Relaxed structures from a DFT study of Y on Si's site in SiC (P63mc)

They can include metastable forms and reference structures, such as a clean host or a free molecule. Learned potentials proposed many of the starting structures, and made any amorphous part.

A periodic cell (C48Si47Y, charge +1, net moment 2 μB), relaxed in HSE06 with forces of up to 0.20 eV/Å left:
96
Lattice="0 0 10.0772 9.2335 5.3309 0 0 10.6619 0" pbc="T T T"
Si 4.618 2.674 0.008
Si 1.561 2.757 0.038
Si 3.08 5.332 0.021
Si 6.097 5.351 0.011
Si 1.595 7.909 0.035
Si 4.609 7.995 0.008
Si 7.644 8.03 0.013
Si 3.172 10.649 0.037
Si 9.222 10.646 0.01
Si 6.149 10.657 0.022
Si 7.621 13.255 0.035
C 1.529 2.665 1.909
C 4.61 2.665 1.889
C 3.07 5.327 1.898
C 6.145 5.327 1.9
C 1.536 7.992 1.905
C 4.611 7.994 1.891
C 7.685 7.998 1.902
C 3.074 10.658 1.907
C 6.149 10.662 1.899
C 9.225 10.658 1.891
C 7.684 13.326 1.906
C 9.228 5.327 2.073
Si 3.074 1.778 2.53
Si 1.53 4.448 2.533
Si 4.609 4.439 2.529
Si 3.081 7.101 2.533
Si 6.149 7.103 2.53
Si 4.618 9.764 2.533
Si 7.687 9.771 2.53
Si 6.14 12.435 2.533
Si 9.224 12.431 2.528
Si 7.688 4.449 2.561
Si 9.217 7.098 2.561
Si 1.525 9.773 2.567
C 3.069 1.773 4.42
C 4.606 4.434 4.416
C 1.532 4.451 4.415
C 3.085 7.099 4.416
C 6.152 7.101 4.423
C 4.621 9.763 4.415
C 7.69 9.779 4.417
C 6.14 12.431 4.416
C 9.226 12.438 4.419
C 7.675 4.431 4.459
C 9.227 7.121 4.46
C 1.551 9.76 4.46
Si 1.535 2.682 5.031
Si 4.609 2.662 5.041
Si 3.075 5.326 5.038
Si 6.138 5.322 5.045
Si 1.549 7.978 5.031
Si 4.619 7.991 5.044
Si 7.684 8.007 5.043
Si 3.094 10.652 5.032
Si 6.152 10.657 5.038
Si 9.228 10.661 5.041
Si 7.675 13.315 5.033
Si 9.229 15.989 5.054
C 1.54 2.69 6.909
C 3.077 5.324 6.923
C 6.128 5.322 6.921
C 1.558 7.966 6.91
C 4.613 7.992 6.935
C 7.683 8.014 6.92
C 3.104 10.65 6.91
C 6.151 10.658 6.924
C 9.229 10.657 6.932
C 4.611 13.322 6.932
C 7.668 13.3 6.911
C -0.001 10.654 7.033
Si 1.608 11.589 7.479
Si 9.23 14.124 7.481
Si 3.082 3.561 7.555
Si 6.148 3.552 7.554
Si 1.543 6.196 7.554
Si 4.601 6.218 7.566
Si 7.617 6.258 7.554
Si 3.078 8.879 7.55
Si 6.144 8.891 7.565
Si 9.226 8.882 7.555
Si 4.628 11.549 7.555
Si 7.686 11.529 7.555
C 1.897 1.098 9.334
C 9.229 13.78 9.33
C 7.449 6.36 9.382
C 3.103 3.58 9.453
C 6.159 3.564 9.456
C 1.542 6.167 9.452
C 4.564 6.226 9.46
C 3.058 8.889 9.454
C 6.121 8.923 9.46
C 9.221 8.871 9.456
C 7.68 11.505 9.453
C 4.651 11.568 9.454
Y 0.064 10.615 9.888

A periodic cell (C48Si47Y, charge +1, net moment 2 μB), relaxed in DD-RSH-CAM with forces of up to 0.26 eV/Å left:
96
Lattice="0 0 10.0772 9.2335 5.3309 0 0 10.6619 0" pbc="T T T"
Si 4.618 2.674 0.008
Si 1.561 2.756 0.038
Si 3.081 5.332 0.02
Si 6.096 5.351 0.011
Si 1.595 7.909 0.035
Si 4.61 7.995 0.008
Si 7.644 8.031 0.013
Si 3.172 10.649 0.037
Si 9.223 10.646 0.01
Si 6.15 10.658 0.021
Si 7.622 13.254 0.034
C 1.53 2.664 1.909
C 4.61 2.665 1.889
C 3.071 5.327 1.898
C 6.146 5.328 1.9
C 1.535 7.992 1.905
C 4.611 7.995 1.892
C 7.686 7.998 1.902
C 3.073 10.658 1.907
C 6.149 10.662 1.898
C 9.226 10.658 1.891
C 7.684 13.326 1.906
C 9.227 5.327 2.072
Si 3.074 1.778 2.53
Si 1.53 4.448 2.533
Si 4.61 4.439 2.53
Si 3.081 7.101 2.533
Si 6.148 7.104 2.529
Si 4.618 9.764 2.533
Si 7.686 9.771 2.53
Si 6.14 12.435 2.533
Si 9.223 12.431 2.528
Si 7.688 4.449 2.561
Si 9.217 7.098 2.56
Si 1.525 9.773 2.566
C 3.069 1.772 4.42
C 4.606 4.435 4.417
C 1.533 4.451 4.415
C 3.085 7.1 4.417
C 6.152 7.102 4.423
C 4.621 9.763 4.415
C 7.691 9.778 4.417
C 6.14 12.431 4.416
C 9.226 12.438 4.419
C 7.674 4.431 4.459
C 9.227 7.122 4.46
C 1.551 9.76 4.46
Si 1.535 2.682 5.031
Si 4.609 2.662 5.041
Si 3.075 5.327 5.038
Si 6.138 5.323 5.045
Si 1.549 7.978 5.031
Si 4.619 7.991 5.044
Si 7.685 8.007 5.043
Si 3.093 10.652 5.031
Si 6.152 10.657 5.038
Si 9.229 10.661 5.041
Si 7.675 13.314 5.033
Si 9.229 15.989 5.052
C 1.54 2.69 6.909
C 3.077 5.324 6.923
C 6.128 5.322 6.921
C 1.558 7.966 6.91
C 4.613 7.992 6.936
C 7.683 8.015 6.92
C 3.104 10.65 6.909
C 6.151 10.659 6.924
C 9.229 10.657 6.933
C 4.61 13.322 6.932
C 7.667 13.3 6.911
C 9.232 15.985 7.033
Si 1.607 11.588 7.479
Si 9.23 14.124 7.481
Si 3.082 3.56 7.556
Si 6.148 3.552 7.555
Si 1.543 6.195 7.554
Si 4.601 6.218 7.566
Si 7.616 6.259 7.553
Si 3.078 8.879 7.55
Si 6.144 8.892 7.565
Si 9.226 8.881 7.555
Si 4.628 11.549 7.556
Si 7.686 11.529 7.554
C 1.894 1.096 9.335
C 9.23 13.78 9.331
C 7.448 6.361 9.382
C 3.103 3.58 9.453
C 6.16 3.565 9.456
C 1.542 6.167 9.453
C 4.564 6.226 9.46
C 3.058 8.889 9.454
C 6.121 8.924 9.46
C 9.221 8.87 9.456
C 7.681 11.504 9.452
C 4.651 11.568 9.455
Y 0.062 10.615 9.886
